DFT results

| crystal | symmetry | theory | volume [Å³/atom] |
|---|---|---|---|
| CoFeP | Pnma | r2SCAN | 10.8 |